compound & symmetry & case & method & remark & result \\
\hline
WRh3 & P63/mmc & Cr_Rh, on 1 of 18 sublattice sites & r²SCAN+rVV10 & - & average DOS within approximately ±0.4 eV of the Fermi level 0.633 states/eV per atom \\
Y2IrNi & Amm2 & - & hybrid DFT (HSE06) & - & average DOS within approximately ±0.2 eV of the Fermi level 0.500 states/eV per atom; mean carrier speed at the Fermi energy 4.659 10⁵ m/s \\
GaAl2AsSb2 & I-4m2 & (100) surface, 10.6 Å film & r²SCAN+D3(BJ)-ATM & - & E_vac − E_CBM 4.22 eV \\
In2Ga2SeTe3 & P3m1 & Cd_In (site 1 of 2), on 1 of 8 sublattice sites & HSE06+D3(BJ) & doubtful: it includes the strain energy of another functional's geometry & substitutional energy 0.84 eV \\